{"compound": "monoclinic NbS₆Sn₂", "space_group": "C2/m, monoclinic", "system": "-1.5% uniaxial strain along [001]", "method": "r²SCAN+rVV10", "density of states within about 0.2 eV of the Fermi energy [states/eV per atom]": 0.205}
{"compound": "SrCa2MoN4", "space_group": "Pmn21", "system": "at 8 GPa", "method": "DFT-HSE06", "theoretical density [g/cm³]": 4.664, "average nearest-neighbor distance ⟨d_NN⟩ [angstrom]": 2.053, "shortest bond length from Sr to its first coordination sphere [angstrom]": 2.513, "distance from Sr to its farthest first-shell neighbor [angstrom]": 2.763, "relative volume change [%]": -18.43}
{"compound": "rhombohedral Ba₃Pd₈Pt", "space_group": "R3̄m, rhombohedral", "method": "DFT-HSE06", "formation enthalpy [eV atom⁻¹]": -0.63}
{"compound": "monoclinic BiBrCa₄Te₂", "space_group": "P2, monoclinic", "method": "vdW-DF-cx", "remark": "doubtful: it includes the strain energy of another functional's geometry", "energy relative to the I4/mmm ordering [meV per atom]": 8.301}
{"compound": "monoclinic In₃S₄SbTe₂", "space_group": "Cm, monoclinic", "method": "PET-MAD-S 1.6 (machine-learned potential)", "B_0 [GPa]": 18}
{"compound": "triclinic C₁₈H₁₀Cl₂", "space_group": "P1̄, triclinic", "method": "HSE06+D3(BJ)", "lowest optical-branch frequency at the BZ center (negative for an imaginary mode) [cm^-1]": 24.18}
{"compound": "WReSeS3", "system": "sheet, +1% uniaxial strain along a shortest lattice vector", "method": "TASK", "density of states within about 0.2 eV of the Fermi energy [states/eV per atom]": 0.515}
{"compound": "monoclinic CaCd₂Cs₂S₄", "space_group": "C2/m, monoclinic", "method": "DFT-r2SCAN", "B_0 [GPa]": 29}